DFT results

1T-TiTe₂ (P3̄m1) by DFT (LDA) -> mean density of states in a window of roughly ±0.4 eV centred on E_F 0.571 states/eV per atom
Au6 Cu1 Sn12 (R3̄), (101̄1) facet, thickness t = 7.7 Å by optB86b-vdW -> vacuum work function 4.32 eV
Ni8 Ta5 (R3̄m), (101̄1) facet, thickness t = 4.1 Å by DFT-PBEsol -> mean density of states in a window of roughly ±0.2 eV centred on E_F 1.218 states/eV per atom
Si3 Ti5 (I4/mcm), tin-on-silicon substitution (10-fold site), on 1 of 12 sublattice sites by rev-vdW-DF2 -> mean density of states in a window of roughly ±0.4 eV centred on E_F 1.092 states/eV per atom
Pd2 Rh1 Sn3 Y3 (P6̄2m), (101̄0) facet, thickness t = 19.5 Å by mBEEF -> mean density of states in a window of roughly ±0.2 eV centred on E_F 0.487 states/eV per atom
Ga1 O1, (110) surface slab, approx. thickness 9 Å, Al instead of the outermost Ga by DFT-PBEsol (remark: doubtful: a missing or small moment may come from starting with too little spin, or none) -> mean density of states in a window of roughly ±0.2 eV centred on E_F 0.478 states/eV per atom
Ge1 Mg4 O8 Sn1 (F4̄3m) by rigid-ion Morse (force field) -> Voigt–Reuss–Hill shear modulus 62.02 GPa, Hill Young's modulus E_H 163.8 GPa, highest Γ-point phonon frequency of the simulation cell 868.0 1/cm, Mg₂GeO₄–Mg₂SnO₄ mixing energy (Fd3̄m endmembers as reference) 10.49 meV/atom, Poisson's ratio (Hill) 0.321, longitudinal wave velocity of the polycrystalline aggregate 7.242 km s⁻¹
Ge3 S1 Se1 Te1 (Cm), (010) facet, thickness t = 4.0 Å by HSEsol -> CBM depth below vacuum 3.84 eV
ZrSn3SSe7 (P1), neutral Se-on-Sn antisite (site 1 of 3), 24-atom cell by r²SCAN+D3(BJ) -> average outward relaxation of the first-neighbor shell around the defect -0.021 Å, largest host-atom relaxation distance 0.031 Å
LaPtCu4 (F-43m), neutral Pt vacancy, 24-atom cell by DFT-PBEsol -> mean density of states in a window of roughly ±0.4 eV centred on E_F 0.473 states/eV per atom
Cu1 S1 Te1 Y1 (P2₁/c), (010) facet, thickness t = 7.4 Å by DFT-r2SCAN -> E_surf 0.81 J/m2
As1 Nb10 Sn3 Ta2 (Pmmm) by r²SCAN+SOC -> mean density of states in a window of roughly ±0.4 eV centred on E_F 0.931 states/eV per atom